{"formula": "Ba8Pt3S", "sg": "R-3m", "xc": "DFT-PBEsol", "C33 [GPa]": 19.05, "C44 [GPa]": 3.45, "Poisson's ratio from the Hill-averaged bulk and shear moduli": 0.319}